Compound; Symmetry; Theory; Energy above hull [meV/atom]; Cohesive energy [eV/atom]; Density [g/cm³]
monoclinic NaNbS6; Cc, No. 9; r2SCAN meta-GGA; 0.0; 3.93; 2.95